DFT results

manganese palladium platinum oxide MnPd2PtO6 (Cmmm)
functional: DFT (PBEsol)
remark: without LO-TO splitting
highest Γ-point phonon frequency: 726 cm-1

zinc silver silicide Zn5AgSi (P4/mmm)
functional: HISS
density of electronic states g(E) within roughly 0.2 eV on either side of the Fermi level: 0.180 states/eV per atom

ordered Cd0.75Hg0.25Te (R3m)
functional: DFT (r2SCAN)
lowest zone-center optical phonon frequency (negative if imaginary): 19.65 cm-1

BaInO6I (P312)
functional: r2SCAN+D3(BJ)-ATM
ε(0): 9.4

intermetallic YAu2Mg2 (I4/mmm)
functional: optB88-vdW
V/N: 21.5 Å^3/atom

YRhPO (P4/nmm)
functional: DFT (PBEsol)
density of electronic states g(E) within roughly 0.2 eV on either side of the Fermi level: 0.476 states/eV per atom
Hill shear modulus: 52.12 GPa
Hill-averaged Young's modulus: 136.5 GPa
C11: 231.1 GPa
C12: 94.29 GPa
C13: 79.10 GPa

intermetallic Ir2SnPb3 (Pn-3m), +1.5% shear strain between [001] and [110]
functional: r2SCANh
strain energy E_s: 0.686 meV/atom
shear stress: 0.649 GPa

Mg2OS (Pmmn), at 2 GPa
functional: PET-OMat-S (machine-learned potential)
V/N: 13.9 Å^3/atom